ZrRu₂Si (#225), -1% uniaxial strain along [001] | LC-ωPBE | computed bandgap energy: 5.01 eV
TaMoCN (#164) | r²SCAN | average volume per atom: 10.7 Å3/atom
ScAgSSe (#160) | HSE06 | average volume per atom: 22.5 Å3/atom
Sr₂HfO₄ (#55), +3% biaxial strain in the (001) plane, other dimensions held | r2SCAN+D3(BJ)-ATM | energy relative to the unstrained structure: 22.38 meV per atom | average in-plane normal stress (+ tensile, − compressive): 7.521 GPa